Computed values

Within r²SCAN, NbVCrCo (I4/mmm) (remark: doubtful: the reference from which the result counts may be unsound) is found to have a mixing energy relative to V2CrCo and Nb2CrCo in the P4/mmm structure of -17.87 meV atom⁻¹.
Within LDA, Nb3VCr2Co2 (I4mm, #107) (remark: doubtful: it includes the strain energy of another functional's geometry) is found to have a mixing energy relative to V2CrCo and Nb2CrCo in the P4/mmm structure of 24.33 meV atom⁻¹.